the RPA on the rivals' mixture (on r2SCAN's orbitals) predicts that tetragonal ZnBeO2 (I-42d) has an energy above the rivals' mixture by the RPA of 51 meV per atom. the RPA on the rivals' mixture (on r2SCAN's orbitals) gives orthorhombic LiH2AsO4 (Pna21) an energy above the rivals' mixture by the RPA of 22 meV per atom.